First-principles data

- triclinic ReSTe in P$\bar{1}$, no. 2, free-standing 2D crystal, 2-layer-thick film: HSE06+D3 cleavage energy 0.34 J/m2
- monoclinic Bi$_5$SbS$_2$Te$_7$ in Cm, no. 8, free-standing 2D crystal, 1L: rVV10 cleavage energy 0.41 J/m2
- SnMoSe4 in Cm, sheet, 2 layers: rVV10 cleavage energy 0.49 J/m2
- rhombohedral ordered Zr$_{0.75}$Ti$_{0.25}$Se$_2$ in R$\bar{3}$m, no. 166, free-standing 2D crystal, 2-layer-thick film: rVV10 cleavage energy 0.37 J/m2
- SnGeTe2 in Pmc21, sheet, 1 layer: rVV10 cleavage energy 0.48 J/m2
- rhombohedral RaGa$_2$Br$_6$ in R3, no. 146, free-standing 2D crystal, 1L: rVV10 cleavage energy 0.21 J/m2
- orthorhombic CdSn$_2$S$_3$ in Imm2, no. 44, free-standing 2D crystal, 1L: LDA (remark: doubtful: it relaxed to a cell whose proportions differ from the given one's by over 8%) cleavage energy 0.61 J/m2
- rhombohedral Li$_2$HfCl$_6$ in R$\bar{3}$, no. 148, free-standing 2D crystal, 1L: r²SCAN+D3(BJ)-ATM cleavage energy 0.16 J/m2
- monoclinic MnNiS$_4$ in C2/m, no. 12, free-standing 2D crystal, 1L: rVV10 cleavage energy 0.49 J/m2
- orthorhombic SiAs$_2$, free-standing 2D crystal, 2-layer-thick film: PET-OMat-S+D3(BJ) (machine-learned potential) cleavage energy 0.41 J/m2
- rhombohedral Na$_2$HfI$_6$ in R$\bar{3}$, no. 148, free-standing 2D crystal, 3-layer-thick film: r²SCAN+D3(BJ) cleavage energy 0.19 J/m2
- orthorhombic WMoS$_2$Se$_2$ in Pmc2$_1$, no. 26, free-standing 2D crystal, 2-layer-thick film: r²SCAN+rVV10 cleavage energy 0.37 J/m2
- AA-stacked graphite (C), free-standing 2D crystal, 2-layer-thick film: r²SCAN+rVV10 cleavage energy 0.32 J/m2
- Hf2VTe6 in C2/m, sheet, 1 layer: rVV10 cleavage energy 0.39 J/m2
- monoclinic GeSeTe in C2/m, no. 12, free-standing 2D crystal, 2-layer-thick film: rVV10 cleavage energy 0.47 J/m2
- monoclinic Sb$_6$STe$_8$ in Cm, no. 8, free-standing 2D crystal, 1L: rVV10 cleavage energy 0.43 J/m2